First-principles data

Compound & Case & Theory & Remark & E(+3/+1) − E_V, with E_V of amorphous In₂O₃ [eV] \\
\hline
V_O with added H near the a-HfO₂/a-In₂O₃ interface & in the amorphous HfO₂, 1.0 Å away from interface 1 & TASK & one site in one model; the passivant doesn't stay bonded at the defect; a nearby site is lower; a lower state of another sort isn't counted; its depth differs with its charge; the same calculation in HSE06 missed its lab check & 1.89 \\